Calculated properties

Compound	Case	Theory	Remark	Electron barrier shift ΔΦ_e at the upper interface (nonstoichiometric minus stoichiometric) [eV]
a shorted capacitor of polar (Pca21) Hf0.5Zr0.5O2 (001) between Mo(110) electrodes	8 cation planes thick, ordered alloy, bcc Mo strained to fit the film, abrupt single-domain model, polarization counted from cubic fluorite, with Ti in place of all the outermost cations at its top interface, polarized away from the top interface	LDA on r2SCAN+rVV10 geometries	not checked against measurements	-0.29